Simulation summary

the reactant complex of the gas-phase ligand exchange ScH2Br + SiH4 → ScH3 + SiH3Br, singlet | ωB97X-D3(BJ) | Mayer bond order (MBO) of the additional H–Si bond linking the reactants: 0.14 | Σq_Hirshfeld (atoms of reactant 1): -0.17 e